Simulation summary

According to r2SCAN+rVV10, NaScSnO4 (space group Pmc21) has a DOS effective mass of electrons mde of 0.41 m₀, a hole density-of-states effective mass of 8.22 m₀, a smallest vertical gap to the next band up among states near the conduction band edge of 0.87 eV, a lightest principal electron mass of 0.37 m₀, a largest principal value of the conduction-band effective mass tensor of 0.47 m₀ and a magnitude of the exchange splitting of the conduction band edge of 0.00 eV.